Computed values

Calculations on As on N's site in BN [F-43m] (charge +2) with r²SCAN (remark: rough, as its electronic state depends on the k-points) yield a distance from As to B (the 3 nearest B) of 1.84 Å and a distance from As to B (the 4th nearest B) of 2.06 Å.